First-principles data

[PBEsol (partly with r²SCAN force constants) + T-matrix] 4H-SiC (space group P6_3mc), substitutional niobium on the silicon site (Nb_Si), 4H polytype, quasi-cubic Si site, q = -1, spin moment 2 μB (remark: not checked against measurements; the defect's scattering is probably a little low; a charged defect's resonance can depend on the cell's size; leaves out scattering by the defect's spin or reorientation; rough, as its electronic state depends on the k-points; sensitive to a small gap between the defect's levels): lowest resonance frequency in phonon scattering from the phase shifts, including broad resonances = 3.7 THz
[r²SCAN + T-matrix] diamond cubic Si (space group Fd-3m), substitutional vanadium dopant, defect charge -1, spin magnetic moment 2 μB (remark: not checked against measurements; leaves out scattering by the defect's spin or reorientation): lowest resonance frequency in phonon scattering from the phase shifts, including broad resonances = 3.2 THz
[r²SCAN + T-matrix] alpha-Al2O3 (space group R-3c), P on Al's site, charge +2 (remark: not checked against measurements; the defect's scattering is probably a little low; a charged defect's resonance can depend on the cell's size): lowest resonance frequency in phonon scattering from the phase shifts, including broad resonances = 11 THz